DFT results

Formula; Symmetry; Theory; Electric field gradient (EFG) V_zz at chlorine nuclei [×10²¹ V/m²]; Asymmetry parameter η of the Cl EFG tensor; Cl quadrupolar coupling constant C_Q (absolute value) [MHz]; Frequency of the uppermost Cl NQR line [MHz]
Ga2Br2Cl; P-1; r²SCAN+rVV10; -14.2; 0.96; 28.1; 16.1